First-principles data

Crystal  System  Theory  Remark  Result
unbroken, regular Si-O bond in the vicinity of the a-SiO2-on-a-InGaZnO4 interface (model no. 2)  0.8 Å into the amorphous SiO2 from interface 2, total charge 0, reaction: Si-O + H2O → Si-OH + H-O  r²SCAN  one path at one site in one model; an end point may not be fully relaxed; more than one step, with one saddle converged; the path dips below its end; not checked against measurements  reverse barrier 0.17 eV
As DB with one Al, one Ga and one In back bond near the Al2O3/As-terminated In0.5Ga0.5As(001) interface  1.0 Å into the In0.5Ga0.5As from interface 2, the lower As-terminated (001) face of In0.5Ga0.5As against Al2O3, total charge +1, reaction: As-H → bare As + H in a nearby bond  HSE  one path at one site in one model; the bonds that change differ from those named; an end point may not be fully relaxed; more than one step, with one saddle converged; the products have a lower arrangement; not checked against measurements  reverse barrier 0.68 eV
4H-SiC(000-1) with bilayer-height steps and H termination away from the reaction site  reaction Br* + H* → HBr(g) (recombinative desorption) at an atom of a step's edge and the lower terrace's nearest (Si-Br and C-H), surface cell area 2.62 nm²  HSE06-D3(BJ)//r²SCAN+rVV10  r2SCAN+rVV10 missed its lab check on barriers; a spin crossing wasn't calculated; other bonds change too  reverse barrier (from the adsorbed products) 0.33 eV; overall barrier (largest rise from any state to a later one, desorption included) 4.85 eV
Si DB with three Si nearest neighbours near the interface of Si(001)/SiO2/HfO2  0.4 Å into the Si from interface 1, the upper (001) face of Si against SiO2, total charge +1, reaction: Si-H + H on an anion → bare Si + H2  HISS  one path at one site in one model; the products have a lower arrangement; the same calculation in HSE06 missed its lab check  reverse barrier 0.88 eV
Si dangling bond (backed by one Ge, one O and one Si) near the interface of HfO2/SiO2 on Si0.75Ge0.25(001) strained to Si  0.6 Å into the Si0.75Ge0.25 from interface 1, the upper (001) face of Si0.75Ge0.25 against SiO2, total charge 0, reaction: Si• + HF → Si-F + H  HISS  one path at one site in one model; the released atom ends up bonded, not free; an end point may not be fully relaxed; not checked against measurements  reverse barrier 2.01 eV
O vacancy near the interface of orthorhombic Hf0.5Zr0.5O2(100) on amorphous SiO2  5.0 Å into the amorphous SiO2 from interface 1, total charge 0, reaction: Si-Si + H2O → Si-OH + H-Si  RPBE  one path at one site in one model; may include a change elsewhere in the stack; the products have a lower arrangement; not checked against measurements  reverse barrier 2.30 eV
Si dangling-bond defect of the N_2O≡Si type near the interface of Si2N2O on Si(001)  3.5 Å into the amorphous Si2N2O from interface 1, total charge 0, reaction: Si-H + HF → Si-F + H2  RPBE  one path at one site in one model; the products have a lower arrangement; not checked against measurements  reverse barrier 1.68 eV; reaction energy (final less initial state) -0.34 eV
(2×1) Si(100) with H on every dimer atom, one each  etch step (*Ge)(*Si)(*SiH)SiF + HF(g) + H2O(g) → (*Ge)(*SiH)SiF2 + *SiH + H2O(g) (HF breaking the Si-Si back bond, with H2O as the proton's relay; Ge in place of one of the site's Si neighbours), surface unit cell of 1.18 nm²  HSE06-D3(BJ)//r²SCAN+rVV10  r2SCAN+rVV10 missed its lab check on barriers; a higher saddle may lie on the way; the saddle covers only a later part of the step; the saddle covers only part of the step  reverse barrier (from the adsorbed products) 1.48 eV
•As≡Ga3 center near the interface of HfO2 on GaAs(110)  1.3 Å into the GaAs from interface 1, the upper (110) face of GaAs against HfO2, total charge 0, reaction: As• + H2 → As-H + H  LC-ωPBE  one path at one site in one model; the released atom ends up bonded, not free; an end point may not be fully relaxed; not checked against measurements  reverse barrier 0.19 eV
Ge_2O≡Ge dangling bond near the Ge(001)/Al2O3 interface  0.3 Å into the Ge from interface 2, the lower (001) face of Ge against Al2O3, total charge 0, reaction: Ge• + H2 → Ge-H + H  LC-ωPBE  one path at one site in one model; the released atom ends up bonded, not free; an end point may not be fully relaxed; more than one step, with one saddle converged; not checked against measurements  reverse barrier 1.05 eV
SiO2 on Si0.75Ge0.25(001) strained to Si  Si dangling bond (backed by two Si and one Ge, a model of the Pb1 centre) near the interface, 1.0 Å into the Si0.75Ge0.25 from interface 1, total charge -1, reaction: Si-H + H in a bond of the channel → bare Si + H2  r²SCAN  one path at one site in one model; the bonds that change differ from those named; the products have a lower arrangement; the same calculation in HSE06 missed its lab check  reverse barrier 0.99 eV
Si3N4 (amorphous, surface NH2: 4.3 nm⁻², surface NH: 4.3 nm⁻²)  etch step (*N)3Si(NH2) + HF(g) + H2O(g) → (*N)3SiF + H2O(g) + NH3(g) (HF replacing NH2, with H2O as the proton's relay), initial d(Si-N) = 1.73, 1.73, 1.79, 1.79 Å at the reacting Si, 1.73 Å bond broken, cell area 1.16 nm²  HSE06-D3(BJ)//r²SCAN+rVV10  r2SCAN+rVV10 missed its lab check on barriers; a higher saddle may lie on the way; its edge-sharing tetrahedra may be unusually reactive; one patch of a glass that a learned potential made; one site of one small amorphous model; the saddle covers only a later part of the step; the saddle covers only part of the step; the surface is metastable, as it has a lower form  reverse barrier (from the adsorbed products) 1.56 eV
clean Si(001)-2x1  reaction BH3(g) → BH2* + H* (dissociative adsorption; BH2 goes to the As atom and H to the Si atom) at the two atoms of one dimer (bare Si and bare As), surface cell area 2.36 nm²  HSE06-D3(BJ)//r²SCAN+rVV10  r2SCAN+rVV10 missed its lab check on barriers; a barrierless path may exist; a higher saddle may lie on the way; its electronic state is in doubt; other bonds change too; the saddle may be that of another motion  reverse barrier 0.77 eV
hydroxylated anatase TiO2(001) with 4.7 terminal OH/nm²  etch step *Ti + *OH + HF(g) + H2O(g) → *Ti-F + H2O(g) + H2O(g) (HF turning OH into H2O, with H2O as the proton's relay), surface unit cell of 1.28 nm²  HSE06-D3(BJ)//r²SCAN+rVV10  not checked against measurements; other bonds change too  reverse barrier (from the adsorbed products) 0.47 eV; overall barrier (largest rise from any state to a later one, desorption included) 1.08 eV
clean GaAs(111)B-2×2  reaction In(CH3)3(g) → In(CH3)2* + CH3* (dissociative adsorption) at two atoms of one trimer (bare As and bare As), 1.66 nm² cell  HSE06-D3(BJ)//r²SCAN+rVV10  r2SCAN+rVV10 missed its lab check on barriers; other bonds change too  reverse barrier 0.78 eV
α-cristobalite SiO2(101) with 4.9 Q3 silanols (single Si-OH) per nm²  reaction O-Mg(C5H5)* + NH3 → O-Mg(NH2)* + CpH (co-reactant's ligand exchange; following O-H* + MgCp2 → O-Mg(C5H5)* + CpH; the grafted Mg is bonded to one O and one OH of the surface), surface cell area 1.63 nm²  ωB97M-V//r²SCAN+rVV10  r2SCAN+rVV10 missed its lab check on barriers; other bonds change too  reverse barrier (from the adsorbed products) 1.81 eV
V_O near the a-HfO2/a-InGaZn4O7 interface  2.7 Å into the amorphous InGaZn4O7 from interface 1, total charge +1, reaction: H in the O vacancy → the vacancy + H on a nearby anion  HSE  one path at one site in one model; not checked against measurements  reverse barrier 1.06 eV
bare Ru(0001)  reaction MoCl5 → MoCl4* + Cl* (dissociative adsorption), 1.01 nm² cell  rev-vdW-DF2//r²SCAN+rVV10  r2SCAN+rVV10 missed its lab check on barriers; its electronic state is in doubt; other bonds change too  reverse barrier 0.71 eV
N dangling bond (backed by two Al and one Ga) near the interface of Si3N4 on the polar faces of Al0.25Ga0.75N  0.8 Å into the Al0.25Ga0.75N from interface 2, the N face, (000-1), of Al0.25Ga0.75N against Si3N4, total charge 0, reaction: N-H + H′2 → N-H′ + HH′  r²SCAN+rVV10  one path at one site in one model; an end point may not be fully relaxed; more than one step, with one saddle converged; the path dips below its end; not checked against measurements  reverse barrier 0.84 eV
an O vacancy near the interface of amorphous Al2O3 on amorphous In3GaZn2O8  1.7 Å into the amorphous In3GaZn2O8 from interface 2, total charge +2, reaction: H in the O vacancy + H on a nearby anion → the vacancy + H2  HSE  one path at one site in one model; may include a change elsewhere in the stack; the products have a lower arrangement; not checked against measurements  reverse barrier 0.06 eV; reaction energy (final less initial state) 1.35 eV
a regular O atom near the interface of amorphous Al2O3 on amorphous InGaZn4O7  0.2 Å into the amorphous Al2O3 from interface 1, total charge +1, reaction: O-H → H on another O, sought towards the channel's middle  HISS  one path at one site in one model; not checked against measurements  reverse barrier 1.38 eV
SiO2 on (001)-oriented Si (structure model 2)  Si dangling bond (backed by three Si, a centre of the Pb family) near the interface, 1.2 Å into the Si from interface 2, total charge 0, reaction: Si-H + HF → Si-F + H2  r²SCAN  one path at one site in one model; the products have a lower arrangement; not checked against measurements  reverse barrier 1.86 eV; reaction energy (final less initial state) -0.29 eV
threefold-coordinated Si atom with one dangling bond and three C neighbours, near the interface between SiO2 and 4H-SiC(11-20)  0.8 Å into the 4H-SiC from interface 2, total charge +1, reaction: Si-H + H in a bond of the channel → bare Si + H2  r²SCAN  one path at one site in one model; an end point may not be fully relaxed; a higher saddle may be missing; more than one step, with one saddle converged; the same calculation in HSE06 missed its lab check  reverse barrier 1.18 eV
clean Ge(001)-2x1  reaction GaCl3(g) → GaCl2* + Cl* (dissociative adsorption; the two halves go to opposite ends of two neighbouring dimers) at whichever two nearby dimer atoms give the lowest path (bare Ge and bare Ge), surface cell area 2.56 nm²  rev-vdW-DF2//r²SCAN+rVV10  r2SCAN+rVV10 missed its lab check on barriers; a higher saddle may lie on the way; a lower path may exist; other bonds change too  reverse barrier 0.52 eV
•N≡Ga3 center near the interface of Al2O3 on GaN(0001)  1.1 Å into the GaN from interface 2, the N face, (000-1), of GaN against Al2O3, total charge 0, reaction: N-H → bare N + H on a nearby anion  RPBE  one path at one site in one model; the end is hardly a minimum; no saddle lies above both ends; not checked against measurements  reverse barrier 0.00 eV
a regular O atom near the interface of amorphous HfO2 on amorphous In3GaZn2O8  3.4 Å into the amorphous HfO2 from interface 2, total charge +1, reaction: O-H → H on another O, sought towards the channel's middle  HISS  one path at one site in one model; the products have a lower arrangement; not checked against measurements  reverse barrier 0.22 eV; reaction energy (final less initial state) 0.07 eV
clean (-111)-oriented slab of monoclinic ZrO2  etch step *OH + *OH → *O + H2O(g) (H2O forming from OH and a neighbouring OH; once the site has reacted with 2 HBr), surface unit cell of 1.33 nm²  r²SCAN+rVV10  not checked against measurements; a higher saddle may lie on the way; the initial surface may have a lower form; the saddle covers only a later part of the step; the saddle covers only part of the step  reverse barrier (from the adsorbed products) 0.42 eV
nitrogen vacancy near the interface of (0001)-oriented Al0.25Ga0.75N with Al2O3  1.5 Å into the Al0.25Ga0.75N from interface 1, the Ga face, (0001), of Al0.25Ga0.75N against Al2O3, total charge +2, reaction: H in the N vacancy → the vacancy + H on a nearby anion  HSE  one path at one site in one model; the products have a lower arrangement; not checked against measurements  reverse barrier 0.99 eV; reaction energy (final less initial state) 0.81 eV
fluorinated α-Al2O3(0001), with 15.3 bridging F per nm²  etch step *AlF3 + HCl(g) → *AlF3-Cl + H (on 1 O) (HCl splitting its H-Cl bond), surface unit cell of 1.37 nm²  HSE06-D3(BJ)//r²SCAN+rVV10  not checked against measurements; a lower path may exist; a surface atom is also pulled from its site; the reacting atom has left the lattice  reverse barrier 3.83 eV
•N≡Ga3 center near the interface of HfO2 on GaN(0001)  1.1 Å into the GaN from interface 2, the N face, (000-1), of GaN against HfO2, total charge 0, reaction: N• + H2 → N-H + H  RPBE  one path at one site in one model; the released atom ends up bonded, not free; no saddle lies above both ends; not checked against measurements  reverse barrier 0.90 eV
V_O near the a-HfO2/a-InGa3Zn2O8 interface  2.0 Å into the amorphous HfO2 from interface 1, total charge +1, reaction: H in the O vacancy → the vacancy + H on a nearby anion  HISS  one path at one site in one model; may include a change elsewhere in the stack; the products have a lower arrangement; not checked against measurements  reverse barrier 0.31 eV; reaction energy (final less initial state) 1.41 eV
(2×1)-reconstructed Si0.5Ge0.5(100) surface with each dimer atom terminated by one hydrogen atom  etch step (*Ge)(*GeH)(*Si)SiF + HF(g) + H2O(g) → (*GeH)(*Si)SiF2 + *GeH + H2O(g) (HF breaking the Si-Ge back bond, with H2O as the proton's relay), Si site, nearest neighbors before the step: F 1.61 Å, Si 2.36 Å, Ge 2.39 Å, Ge 2.46 Å, bond broken: 2.39 Å, cell area: 1.22 nm²  HSE06-D3(BJ)//r²SCAN+rVV10 with a ωB97M-V cluster correction  r2SCAN+rVV10 missed its lab check on barriers; a higher saddle may lie on the way; one random arrangement of the alloy; the saddle covers only a later part of the step; the saddle covers only part of the step  reverse barrier (from the adsorbed products) 1.44 eV